First-principles data

| Compound | Symmetry | System | Theory | Substitution energy [eV] |
|---|---|---|---|---|
| monoclinic NbMoS4 | Cm | Te dopant on a S site (Te(S)) (site 3 of 4), site fraction 1/24 | r2SCAN+D3(BJ) | 1.17 |